{"compound": "MgPd5As", "space_group": "P4/mmm", "method": "MACE-MPA-0 (machine-learned potential)", "K_0 [GPa]": 124}